First-principles data

| crystal | space group | case | theory | remark | γ_surf [J m⁻²] |
|---|---|---|---|---|---|
| AuTi4Zn(110) surface | No. 123 | d_slab = 6.4 Å | GGA-PBEsol | - | 2.1 |
| NbTa11(010) surface | No. 65 | d_slab = 13.9 Å | r²SCAN | - | 2.6 |
| AuBaSc(101) surface | No. 129 | d_slab = 12.1 Å | PET-OMAD-S (machine-learned potential) | - | 0.7 |
| alpha-elemental boron(10-11) surface | No. 166 | d_slab = 8.0 Å | HSE | doubtful: it includes the strain energy of another functional's geometry | 2.6 |
| AgPd3(0001) surface | No. 194 | d_slab = 4.6 Å | MACE-MPA-0 (machine-learned potential) | - | 1.1 |
| LiNaTe2Zn(11-20) surface | No. 156 | d_slab = 11.0 Å | MS-B86bl | doubtful: it includes the strain energy of another functional's geometry | 0.2 |
| yttrium orthochromite(001) surface | No. 62 | d_slab = 5.2 Å | CHGNet 0.3.0 (machine-learned potential) | not the ground state | 1.1 |
| In4AlAsSb4 | Imm2 | (010) surface, 9.0 Å film | GGA-PBEsol | - | 0.5 |